Computed values

CHGNet 0.3.0+D3(BJ) (machine-learned potential) gives β-O (remark: doubtful: it relaxed to a cell whose proportions differ from the given one's by over 8%) an energy relative to the C2/m structure of -0.47 meV/atom.

DFT (r2SCAN) predicts that SrHOCl [P3m1, trigonal] has an energy relative to the C2/m structure of 24.87 meV/atom.

r²SCAN+rVV10 predicts that CdI2-type SiS2 (remark: doubtful: it includes the strain energy of another functional's geometry) has an energy relative to the C2/m structure of -132.3 meV/atom.

rev-vdW-DF2 predicts that SbSe2 [C2/m, monoclinic] (started as C2) has an energy relative to the C2/m structure of 0.27 meV/atom.

BKS (force field) predicts that SiO2 [I41/amd, tetragonal] has an energy relative to the C2/m structure of -115.8 meV/atom.

rigid-ion Morse (force field) gives Sc2O3 [R3m, rhombohedral] an energy relative to the C2/m structure of 64.39 meV/atom.

MACE-MPA-0 (machine-learned potential) gives AsSb [P21/m, monoclinic] (remark: doubtful: it includes the strain energy of another functional's geometry) an energy relative to the C2/m structure of 12.70 meV/atom.

PET-OMat-S (machine-learned potential) predicts that RhCu5 [P4/mmm] has an energy relative to the C2/m structure of 19.15 meV/atom.

DFT (r2SCAN) predicts that C [Fd-3m, cubic] has an energy relative to the C2/m structure of -177.8 meV/atom.

hybrid DFT (HSE06) gives InZnY [P-6m2, hexagonal] (remark: doubtful: it includes the strain energy of another functional's geometry) an energy relative to the C2/m structure of -7.15 meV/atom.